Compound & Space group & Method & Remark & Result \\
\hline
ZnCr2O5 & Cmcm & HSE06 & - & calculated energy band gap 2.62 eV \\
MnFeVSb2(PO4)6 & R3 & r2SCAN+U & the magnetic order is undecided & net magnetic moment μ 0.06 μB per atom \\